{"compound": "WMoS3Se", "system": "Sc substituting for Mo in a sheet, 16.7% Sc", "method": "r2SCAN", "height between the outermost atoms [Å]": 3.268, "mean distance from the doped site to its 6 nearest neighbours [Å]": 2.558, "change in area per atom [%]": 2.701}
{"compound": "MgZn5O6", "space_group": "P3m1", "method": "PBEsol", "lattice constant a [Å]": 3.243, "lattice constant c [Å]": 15.57}